DFT results

HSE06 run on zinc-blende SiGe (space group F-43m), Ag on Si's site, an ordered alloy, charge +1, spin 1, about Cs symmetry, nucleus: Ge with 4 Si at 2.40 Å, 3.84 Å from the atom with the most spin, mean of 2 alike (remark: the isotropic part lacks core polarization) finished: isotropic ⁷³Ge hyperfine constant = -3.63 MHz, ⁷³Ge dipolar hyperfine constant T (A∥ = a_iso + 2T) = -1.11 MHz